C substituting for Si at the Σ3 (112)[1-10] symmetric tilt boundary in fluorite CoSi₂, on a Si site at a distance of 1.2 Å from the grain boundary plane, 1 solute atom per 1.04 nm² of boundary by r²SCAN (remark: not checked against measurements) → impurity segregation energy with respect to a substitutional lattice site in bulk CoSi₂ (negative if bound) -0.88 eV